DFT results

| Formula | Space group | System | Method | Remark | Result |
|---|---|---|---|---|---|
| the gas-phase dissociative electron attachment e⁻ + PhEt → C8H9⁻ (SMILES C[CH]c1ccccc1) + H | - | parent molecule: ethylbenzene | r²SCAN-D4//ωB97X-D3(BJ) | not checked against measurements | thermochemical reaction threshold ΔE(0 K) 2.76 eV |
| N(CH3)3(ads) → CH3N(CH2)CH3(ads) + H(ads) on Ni-terminated δ-Ni2Si(100) (axes b < a < c) | - | - | rev-vdW-DF2 | this method missed its lab check | barrier height from the adsorbed reactant to the transition state 1.07 eV; transition-state energy referenced to the vapour-phase reactant -0.44 eV |
| amorphous In-Zn oxide (In:Zn = 1:3) | - | In atom (bonded to 5 O at 2.12 to 2.20 Å), defect-free, quenched sample 3 | r²SCAN with semicore states | such values missed their lab check, which had only other elements; a learned potential made the glass | C_Q(¹¹⁵In) -120 MHz |
| VN | No. 187 | Cu diffusion by exchange with a vacancy, substitutional on the V site, paired with a V vacancy, chemical potentials limited by the elemental phases or spontaneous vacancy formation, competing compounds neglected | PBEsol on r²SCAN geometries | the same calculation in r2SCAN missed its lab check; a structure wasn't relaxed in its final electronic state; diffusion in real samples may be far faster | activation energy of diffusion with equilibrium vacancies, V-rich 6.87 eV; activation energy of diffusion with equilibrium vacancies, N-rich 4.11 eV |
| the reaction Co(CO)* → Co* + CO* on Co(0001) | - | - | harmonic transition-state theory on RPBE//rev-vdW-DF2 | - | log10 of the forward rate constant in s⁻¹ at 200 °C 13.0; log10 of the forward rate constant in s⁻¹ at 300 °C 12.9; log10 of the forward rate constant in s⁻¹ at 400 °C 12.9; base-10 logarithm of the per-site reverse rate constant in s⁻¹ at 300 °C and unit coverages 10.9 |
| HfO2 | No. 14 | baddeleyite cell with a < b < c and β = 100°, uniaxially strained normal to the (010) plane at fixed in-plane lattice parameters | RPBE | - | true axial stress σt under 9% tensile strain 13.4 GPa |
| conversion of adsorbed CH3C(C)CH and adsorbed oxygen into adsorbed CH2C(C)CH and adsorbed OH on Ru(10-15) | - | - | r²SCAN+rVV10//rev-vdW-DF2 | the same calculation in rev-vdW-DF2 missed its lab check | transition-state energy relative to the separately adsorbed reactants 1.53 eV |
| pristine Ir(111) | - | surface Ir atom (bonded to H and 9 Ir; 0.1 Å above the adsorbate-free surface's top heavy atom) beside intact adsorbed GaMe3, adsorbed at an areal density of 0.98/nm² | r²SCAN ΔSCF on r²SCAN+rVV10 geometries | its lab check passed, but had no case like this; at best metastable, as a reacted form is lower | Ir 4f7/2 binding energy (referenced to the Fermi level, calibrated to one measured line) 60.53 eV; Ir 4f7/2 core-level shift with respect to the substrate line -0.28 eV; Ir 4f7/2 XPS shift due to initial-state effects, measured from the substrate's own peak -0.31 eV; final-state (screening) contribution to the Ir 4f7/2 binding energy shift from the substrate line 0.03 eV |